Calculated properties

gaseous ZrF2(NMe2), name: (dimethylamido)difluorozirconium by ωB97M-V//ωB97X-D3(BJ) → Zr 4d component of the MO emptied upon vertical ionization 62 %, Zr 5s component of the MO emptied upon vertical ionization 34 %, rms radius of the hole orbital for vertical ionization 1.6 Å
gaseous Zr(MeCp)2Me, name: methylbis(methylcyclopentadienyl)zirconium by ωB97M-V//ωB97X-D3(BJ) → Zr 4d component of the MO emptied upon vertical ionization 75 %, C 2p component of the MO emptied upon vertical ionization 12 %, Zr 5s component of the MO emptied upon vertical ionization 10 %, rms radius of the hole orbital for vertical ionization 1.7 Å
gaseous ZrF(NMe2)2, name: bis(dimethylamido)fluorozirconium by ωB97M-V//ωB97X-D3(BJ) → Zr 4d component of the MO emptied upon vertical ionization 64 %, Zr 5s component of the MO emptied upon vertical ionization 32 %, rms radius of the hole orbital for vertical ionization 1.7 Å
gaseous Zr(MeCp)2(OMe), name: methoxobis(methylcyclopentadienyl)zirconium by ωB97M-V//ωB97X-D3(BJ) → Zr 4d component of the MO emptied upon vertical ionization 76 %, Zr 5s component of the MO emptied upon vertical ionization 11 %, C 2p component of the MO emptied upon vertical ionization 10 %, rms radius of the hole orbital for vertical ionization 1.7 Å
gaseous ZrCl2Br, name: bromodichlorozirconium by ωB97M-V//ωB97X-D3(BJ) → Zr 4d component of the MO emptied upon vertical ionization 72 %, Zr 5s component of the MO emptied upon vertical ionization 22 %, proportion of the orbital losing an electron on vertical ionization that is not described by the free atoms' occupied shells 5 %, rms radius of the hole orbital for vertical ionization 1.5 Å
gaseous ZrCpMe, name: (cyclopentadienyl)(methyl)zirconium by ωB97M-V//ωB97X-D3(BJ) → Zr 4d component of the MO emptied upon vertical ionization 49 %, Zr 5s component of the MO emptied upon vertical ionization 44 %, C 2p component of the MO emptied upon vertical ionization 5 %, rms radius of the hole orbital for vertical ionization 1.9 Å
gaseous ZrClBr, name: bromochlorozirconium by ωB97M-V//ωB97X-D3(BJ) (remark: not a one-electron transition, so may not be a spectrum's first strong band) → Zr 4d component of the MO emptied upon vertical ionization 86 %, Zr 5s component of the MO emptied upon vertical ionization 6 %, proportion of the orbital losing an electron on vertical ionization that is not described by the free atoms' occupied shells 6 %, rms radius of the hole orbital for vertical ionization 1.4 Å
gaseous Zr(MeCp)Me, name: methyl(methylcyclopentadienyl)zirconium by ωB97M-V//ωB97X-D3(BJ) → Zr 4d component of the MO emptied upon vertical ionization 48 %, Zr 5s component of the MO emptied upon vertical ionization 44 %, C 2p component of the MO emptied upon vertical ionization 5 %, rms radius of the hole orbital for vertical ionization 1.9 Å
gaseous Zr(NEtMe)3, name: tris(ethylmethylamido)zirconium by ωB97M-V//ωB97X-D3(BJ) → Zr 4d component of the MO emptied upon vertical ionization 60 %, Zr 5s component of the MO emptied upon vertical ionization 28 %, proportion of the orbital losing an electron on vertical ionization that is not described by the free atoms' occupied shells 5 %, rms radius of the hole orbital for vertical ionization 1.8 Å
gaseous ZrCl2(OMe), name: dichloro(methoxo)zirconium by ωB97M-V//ωB97X-D3(BJ) → Zr 4d component of the MO emptied upon vertical ionization 68 %, Zr 5s component of the MO emptied upon vertical ionization 27 %, proportion of the orbital losing an electron on vertical ionization that is not described by the free atoms' occupied shells 4 %, rms radius of the hole orbital for vertical ionization 1.6 Å
gaseous Zr(NMe2)3, name: tris(dimethylamido)zirconium by ωB97M-V//ωB97X-D3(BJ) → Zr 4d component of the MO emptied upon vertical ionization 63 %, Zr 5s component of the MO emptied upon vertical ionization 30 %, rms radius of the hole orbital for vertical ionization 1.8 Å
gaseous ZrF2Cl, name: chlorodifluorozirconium by ωB97M-V//ωB97X-D3(BJ) → Zr 4d component of the MO emptied upon vertical ionization 65 %, Zr 5s component of the MO emptied upon vertical ionization 29 %, proportion of the orbital losing an electron on vertical ionization that is not described by the free atoms' occupied shells 4 %, rms radius of the hole orbital for vertical ionization 1.5 Å